Calculations on InCu2La in Fm-3m with DFT (PBEsol) yield a logarithmic mean energy of the phonons that couple of 7.0 meV, a London penetration depth without defects of 61 nm, a coherence length without defects of 827 nm and a product of λ and the phonons' mean square energy of 50 meV².

Calculations on BeScSi in P6_3/mmc with DFT (PBEsol) yield a logarithmic mean energy of the phonons that couple of 30.8 meV, a London penetration depth without defects of 48 nm, a coherence length without defects of 3007 nm and a product of λ and the phonons' mean square energy of 506 meV².

Calculations on LuGe3 in Cmcm with DFT (PBEsol) yield a logarithmic mean energy of the phonons that couple of 14.1 meV, a London penetration depth without defects of 44 nm, a coherence length without defects of 654 nm, a spread of the superconducting gap over the Fermi surface of 63 % and a product of λ and the phonons' mean square energy of 133 meV².

With DFT (PBEsol), we obtain for TcSi in Pm-3m a logarithmic mean energy of the phonons that couple of 19.7 meV, a London penetration depth without defects of 30 nm, a coherence length without defects of 70 nm, a spread of the superconducting gap over the Fermi surface of 73 % and a product of λ and the phonons' mean square energy of 395 meV².

With DFT (PBEsol), we obtain for antifluorite Be2B in Fm-3m a logarithmic mean energy of the phonons that couple of 57.4 meV, a London penetration depth without defects of 27 nm, a coherence length without defects of 139 nm, a spread of the superconducting gap over the Fermi surface of 9 % and a product of λ and the phonons' mean square energy of 2154 meV².

Calculations on AlPt7 in P4/mmm with DFT (PBEsol) yield a logarithmic mean energy of the phonons that couple of 11.4 meV, a London penetration depth without defects of 48 nm, a coherence length without defects of 403 nm and a product of λ and the phonons' mean square energy of 96 meV².

With DFT (PBEsol), we obtain for Nb4ErC5 in R-3m a logarithmic mean energy of the phonons that couple of 28.5 meV, a London penetration depth without defects of 56 nm, a coherence length without defects of 43 nm, a spread of the superconducting gap over the Fermi surface of 39 % and a product of λ and the phonons' mean square energy of 1241 meV².

With DFT (PBEsol), we obtain for MoTaSc2C4 in R-3m a logarithmic mean energy of the phonons that couple of 23.4 meV, a London penetration depth without defects of 84 nm, a coherence length without defects of 22 nm, a spread of the superconducting gap over the Fermi surface of 53 % and a product of λ and the phonons' mean square energy of 1337 meV².

Calculations on ZnMo3Ti4 in P4mm with DFT (PBEsol) yield a logarithmic mean energy of the phonons that couple of 16.3 meV, a London penetration depth without defects of 65 nm, a coherence length without defects of 30 nm, a spread of the superconducting gap over the Fermi surface of 83 % and a product of λ and the phonons' mean square energy of 327 meV².

Calculations on NbCoLiSe4 in R3m with DFT (PBEsol) yield a logarithmic mean energy of the phonons that couple of 12.0 meV, a London penetration depth without defects of 127 nm, a coherence length without defects of 23 nm, a spread of the superconducting gap over the Fermi surface of 104 % and a product of λ and the phonons' mean square energy of 263 meV².

With DFT (PBEsol), we obtain for CuY4S3 in I4/mmm a logarithmic mean energy of the phonons that couple of 16.9 meV, a London penetration depth without defects of 72 nm, a coherence length without defects of 1313 nm and a product of λ and the phonons' mean square energy of 158 meV².

With DFT (PBEsol), we obtain for BeSrGe in P6_3/mmc a logarithmic mean energy of the phonons that couple of 19.9 meV and a product of λ and the phonons' mean square energy of 242 meV².

Calculations on moncheite (platinum ditelluride) with DFT (PBEsol) yield a logarithmic mean energy of the phonons that couple of 12.2 meV and a product of λ and the phonons' mean square energy of 66 meV².